According to r2SCAN meta-GGA, ZnCu2Ni in P4/mmm, No. 123 ([001] axis strained uniaxially by +3%) (remark: doubtful) has a mean Fermi velocity of 6.215 10⁵ m/s.